Calculated properties

optB86b-vdW run on TiSi, (100) film, about 7 Å thick, with Hf for the outermost Ti finished: computed energy gap = 0.00 eV
PBEsol run on ZnTe in F-43m, (110) surface, 4.3 Å film finished: nearest-neighbor distance averaged over all atoms = 2.552 Å, height difference between the highest and lowest nuclei in the film = 2.612 Å, minimum nearest-neighbour distance = 2.552 Å
LDA run on ordered Mg0.5Zn0.5O (110) surface in P4/mmm, No. 123, 17.0 Å film finished: E_vac − E_CBM = 3.49 eV
RPBE run on CoTi (110) surface in Pm-3m, No. 221, 16.6 Å film finished: degree of spin polarisation around EF = 25.84 %, maximum atom-resolved spin moment = 0.828 μB